DFT results

RPBE predicts that the point defect Au_Al in CsCl-type AlSc (sublattice concentration 1/16) has a DOS within ~0.4 eV of EF of 0.569 states/eV per atom.
PBE predicts that TaNbC (space group P2/m) has a DOS within ~0.4 eV of EF of 0.378 states/eV per atom.
r²SCAN+D3(BJ) gives NbS7SeTa3 (space group P3m1) (remark: doubtful) a DOS within ~0.4 eV of EF of 0.623 states/eV per atom.
PBEsol gives CaIn2 (space group Cmcm) (+1% biaxial strain in the (10-10) plane) a DOS within ~0.4 eV of EF of 0.188 states/eV per atom.
TPSS gives the point defect S_Se[0] in S3SeWZr (space group P3m1) (24-atom supercell) a DOS within ~0.4 eV of EF of 0.196 states/eV per atom.
rSCAN predicts that In2Li (space group P-3m1) has a DOS within ~0.4 eV of EF of 0.320 states/eV per atom.
LDA predicts that the point defect Ge_Si in CaMnSi (space group P4/nmm) (sublattice concentration 1/8) has a DOS within ~0.4 eV of EF of 0.720 states/eV per atom, a degree of spin polarisation around EF of -23.75 %, a total magnetic moment per cell of 16.8 Bohr magnetons and a highest spin magnetic moment among all atomic sites of 2.449 Bohr magnetons.
PBEsol predicts that N5Nb3Ta2 (space group P-6m2) has a DOS within ~0.4 eV of EF of 0.103 states/eV per atom.
PBE+D3(BJ) gives the point defect As_Se (next to 3 Ta) in Se4SnTa (space group P-3m1) (doped with 25% arsenic) a DOS within ~0.4 eV of EF of 0.287 states/eV per atom.
PBEsol predicts that L12 Pd3Pt (space group Pm-3m) has a DOS within ~0.4 eV of EF of 1.556 states/eV per atom.
PBEsol predicts that the point defect V_Mg[0] in MgY2 (space group R32) (24-atom supercell) has a DOS within ~0.4 eV of EF of 1.327 states/eV per atom.
r²SCAN predicts that GePt2Si (space group Pm) has a DOS within ~0.4 eV of EF of 0.242 states/eV per atom.
LDA predicts that Sn5C4Ge (space group Cm) has a DOS within ~0.4 eV of EF of 0.173 states/eV per atom.
PBEsol gives the point defect N_C (site 4 of 5) in C5Hf2Ta2V (space group R3m) (doped with 6.67% nitrogen) a DOS within ~0.4 eV of EF of 0.306 states/eV per atom.
r²SCAN predicts that the point defect V_Ga[0] (next to 5 Al and 7 Ga) in AlGa (space group Pm) (32-atom supercell) has a DOS within ~0.4 eV of EF of 0.341 states/eV per atom.
r²SCAN+D3(BJ)-ATM predicts that AsIn3NP (space group P3m1) has a DOS within ~0.4 eV of EF of 0.084 states/eV per atom.